First-principles data

crystal & case & method & remark & ¹⁷O quadrupolar coupling constant C_Q [MHz] \\
\hline
a-InGaZnO$_{4}$ at a low density of 5.24 g/cm³ & O atom (bonded to 2 In and 2 Zn; to 1 In and 2 Zn without the defect; 3.17 Å from the defect) at an O vacancy (charge +2; the missing O was bonded to 3 In and 1 Zn; nearest metals In at 2.4 Å, In at 2.6 Å, Zn at 2.8 Å, In at 3.2 Å and Zn at 3.3 Å) & HSE06 on r²SCAN geometries & such values missed their lab check; a learned potential made the glass; includes a lasting rearrangement of the glass & 1.97 \\